First-principles data

Crystal & Symmetry & Case & Method & Remark & Result \\
\hline
layer of N adatoms on the Si-terminated C49-TiSi$_2$(021) surface (a < c < b setting) & - & lateral cell area: 1.36 nm² & optB88-vdW//rev-vdW-DF2 & not checked against measurements & average formation energy per adsorbed species at 0.7 per square nanometre, relative to N$_2$ in the gas phase -1.40 eV; average formation energy per adsorbed species at 2.2 per square nanometre, relative to N$_2$ in the gas phase -1.39 eV; average formation energy per adsorbed species at 3.7 per square nanometre, relative to N$_2$ in the gas phase -1.36 eV; average formation energy per adsorbed species at 5.9 per square nanometre, relative to N$_2$ in the gas phase -1.22 eV \\
trigonal Cu$_2$Al$_3$ & P$\bar{3}$m1 & Al on the Cu site & r2SCAN + dilute-defect thermodynamics & not checked against measurements & effective E$_f$ of the defect in stoichiometric material at low T 1.44 eV \\